Cu₃Au₅In (Cm, no. 8) / PET-MAD-S 1.6 (machine-learned potential) (remark: doubtful: the cell and its end members may not have kept one structure) / energy of mixing from Au8In and Cu8In in the C2/m structure: -18.09 meV/atom